## α-cristobalite SiO2(101) surface with 2.4 OSi(CH3)3 and 2.4 OH groups per nm², C atom (in CHF2; bonded to H and 2 F, and to C of the surface) of reacted CF2 (turned into CHF2 (with H from the slab, on C)), coverage 0.61 per nm²
r2SCAN ΔSCF on r2SCAN+rVV10 geometries results
remark: its lab check passed, but had no case like this; one of several forms of this termination; other products may be lower
C 1s XPS peak position on a binding-energy scale zeroed at the adsorbate-free surface's vacuum level and calibrated with one measured line: 294.91 eV